DFT results

r2SCAN + T-matrix and Boltzmann transport gives a substitutional molybdenum impurity at the gallium site in wurtzite gallium nitride (charge +3, no free-carrier scattering, averaged over directions) (remark: this method missed its lab check on dopants that give free carriers; the defect's scattering is probably a little low) a lattice thermal conductivity at 300 K (1e17 defects/cm³) of 240 W/(m K), a lattice thermal conductivity at 300 K (1e18 defects/cm³) of 235 W/(m K), a lattice thermal conductivity at 300 K (1e19 defects/cm³) of 203 W/(m K), a lattice thermal conductivity at 300 K (1e20 defects/cm³) of 124 W/(m K) and a lattice thermal conductivity at 300 K (1e21 defects/cm³) of 52.5 W/(m K). PBEsol (partly with r2SCAN force constants) + T-matrix and Boltzmann transport gives Br on C's site in 4H-SiC [P63mc] (4H polytype, hexagonal (h) C site, charge +3, no free-carrier scattering, 1e20 defects/cm³, averaged over directions) (remark: the same calculation in r2SCAN missed its lab check on dopants that give free carriers; from a small supercell, whose images affect the defect strongly) a lattice thermal conductivity at 300 K (with only the defect's mass change) of 182 W/(m K). PBEsol (partly with r2SCAN force constants) + T-matrix and Boltzmann transport gives a substitutional sodium impurity at the hafnium site in monoclinic hafnia [P2_1/c, No. 14] (charge -3, no free-carrier scattering, 1e20 defects/cm³, averaged over directions) (remark: the same calculation in r2SCAN missed its lab check on dopants that give free carriers; the defect's scattering is probably a little low; the host's anharmonic force constants fit less well than usual) a lattice thermal conductivity at 300 K (with only the defect's force-constant change) of 9.48 W/(m K). PBEsol (partly with r2SCAN force constants) + T-matrix and Boltzmann transport gives interstitial iron in wurtzite aluminum nitride (charge +1, 3 unpaired electrons, no free-carrier scattering, averaged over directions) (remark: the same calculation in r2SCAN missed its lab check on dopants that give free carriers; the defect's scattering is probably a little low; leaves out scattering by the defect's spin or reorientation) a lattice thermal conductivity at 300 K (1e17 defects/cm³) of 312 W/(m K), a lattice thermal conductivity at 300 K (1e18 defects/cm³) of 304 W/(m K), a lattice thermal conductivity at 300 K (1e19 defects/cm³) of 254 W/(m K), a lattice thermal conductivity at 300 K (1e20 defects/cm³) of 130 W/(m K) and a lattice thermal conductivity at 300 K (1e21 defects/cm³) of 42.5 W/(m K). r2SCAN + T-matrix and Boltzmann transport predicts that a substitutional silicon impurity at the oxygen site in alpha-aluminum oxide [R-3c, No. 167] (charge +4, Si relaxed off the site, like an interstitial beside a vacancy, no free-carrier scattering, 1e20 defects/cm³, averaged over directions) (remark: this method missed its lab check on dopants that give free carriers) has a lattice thermal conductivity at 300 K (with only the defect's mass change) of 38.7 W/(m K). r2SCAN + T-matrix and Boltzmann transport predicts that interstitial copper in ZB gallium arsenide (charge +1, no free-carrier scattering, 1e20 defects/cm³) (remark: this method missed its lab check on dopants that give free carriers; the defect's scattering is probably a little low; rough, as an atom is too loosely held to be harmonic) has a lattice thermal conductivity at 300 K (with only the defect's force-constant change, as if it had no mass) of 30.1 W/(m K). HSE06 (partly with r2SCAN force constants) + T-matrix and Boltzmann transport predicts that a substitutional gadolinium impurity at the indium site in zinc-blende indium phosphide [F-43m, No. 216] (neutral) (remark: the same calculation in r2SCAN missed its lab check) has a lattice thermal conductivity at 300 K (1e17 defects/cm³) of 71.0 W/(m K), a lattice thermal conductivity at 300 K (1e18 defects/cm³) of 65.8 W/(m K), a lattice thermal conductivity at 300 K (1e19 defects/cm³) of 47.5 W/(m K), a lattice thermal conductivity at 300 K (1e20 defects/cm³) of 26.8 W/(m K) and a lattice thermal conductivity at 300 K (1e21 defects/cm³) of 11.9 W/(m K). PBEsol (partly with r2SCAN force constants) + T-matrix and Boltzmann transport predicts that a substitutional tin impurity at the magnesium site in rock-salt magnesium oxide (neutral) (remark: the same calculation in r2SCAN missed its lab check) has a lattice thermal conductivity at 300 K (1e17 defects/cm³) of 54.2 W/(m K), a lattice thermal conductivity at 300 K (1e18 defects/cm³) of 53.8 W/(m K), a lattice thermal conductivity at 300 K (1e19 defects/cm³) of 50.7 W/(m K), a lattice thermal conductivity at 300 K (1e20 defects/cm³) of 36.5 W/(m K) and a lattice thermal conductivity at 300 K (1e21 defects/cm³) of 14.6 W/(m K). HSE06 (partly with r2SCAN force constants) + T-matrix and Boltzmann transport predicts that a substitutional magnesium impurity at the gallium site in indium gallium zinc oxide [R3m, No. 160] (ordered model, charge -1, no free-carrier scattering, averaged over directions) (remark: the same calculation in r2SCAN missed its lab check on dopants that give free carriers; the defect's scattering is probably a little low; the real, disordered material conducts heat much less well) has a lattice thermal conductivity at 300 K (1e17 defects/cm³) of 25.4 W/(m K), a lattice thermal conductivity at 300 K (1e18 defects/cm³) of 25.4 W/(m K), a lattice thermal conductivity at 300 K (1e19 defects/cm³) of 25.3 W/(m K), a lattice thermal conductivity at 300 K (1e20 defects/cm³) of 24.4 W/(m K) and a lattice thermal conductivity at 300 K (1e21 defects/cm³) of 19.5 W/(m K). PBEsol (partly with r2SCAN force constants) + T-matrix and Boltzmann transport gives interstitial nitrogen in diamond (carbon) (neutral, 1 unpaired electron) (remark: the same calculation in r2SCAN missed its lab check; leaves out scattering by the defect's spin or reorientation; from a small supercell, whose images affect the defect strongly) a lattice thermal conductivity at 300 K (1e17 defects/cm³) of 2300 W/(m K), a lattice thermal conductivity at 300 K (1e18 defects/cm³) of 2220 W/(m K), a lattice thermal conductivity at 300 K (1e19 defects/cm³) of 1720 W/(m K), a lattice thermal conductivity at 300 K (1e20 defects/cm³) of 841 W/(m K) and a lattice thermal conductivity at 300 K (1e21 defects/cm³) of 339 W/(m K). HSE06 (partly with r2SCAN force constants) + T-matrix and Boltzmann transport predicts that a substitutional oxygen impurity at the phosphorus site in zinc-blende gallium phosphide [F-43m, No. 216] (charge +1, no free-carrier scattering) (remark: the same calculation in r2SCAN missed its lab check on dopants that give free carriers; the defect's scattering is probably a little low) has a lattice thermal conductivity at 300 K (1e17 defects/cm³) of 112 W/(m K), a lattice thermal conductivity at 300 K (1e18 defects/cm³) of 102 W/(m K), a lattice thermal conductivity at 300 K (1e19 defects/cm³) of 72.9 W/(m K), a lattice thermal conductivity at 300 K (1e20 defects/cm³) of 36.7 W/(m K) and a lattice thermal conductivity at 300 K (1e21 defects/cm³) of 14.5 W/(m K). HSE06 (partly with r2SCAN force constants) + T-matrix and Boltzmann transport predicts that a substitutional arsenic impurity at the gallium site in monoclinic gallium(III) oxide (octahedral Ga site, charge +2, no free-carrier scattering, 1e20 defects/cm³, averaged over directions) (remark: the same calculation in r2SCAN missed its lab check on dopants that give free carriers; the defect's scattering is probably a little low) has a lattice thermal conductivity at 300 K (with only the defect's force-constant change) of 15.0 W/(m K).